formula; space group; method; mean mass of the heavier carrier [mₑ]
Tl2HgHfSe4; C2/c; r²SCAN; 0.58